Simulation summary

| Crystal | Symmetry | Functional | Remark | Highest phonon wavenumber at q = 0 (without LO–TO splitting) [cm^-1] |
|---|---|---|---|---|
| Pb9TiO11 | P4 | r²SCAN+rVV10 | without LO-TO splitting | 750 |
| BaNiSn₃ | I4mm, #107 | r2SCAN | without LO-TO splitting | 192 |
| Ba₂Fe₂Ti₄O₁₃ | C2/m, #12 | r²SCAN+U | without LO-TO splitting | 863 |
| WMoTe4 | Cmm2 | r²SCAN+rVV10 | without LO-TO splitting | 283 |
| LaCuO3 | Pm-3m | r2SCAN | has imaginary modes; without LO-TO splitting | 629 |
| BaSb | P6̄2m, #189 | r²SCAN+rVV10 | without LO-TO splitting | 169 |
| V₅S₈ | C2/m, #12 | r2SCAN | without LO-TO splitting | 433 |
| C₁₂H₂₂N₂O₂S₂ | P1̄, #2 | r²SCAN+rVV10 | without LO-TO splitting | 3147 |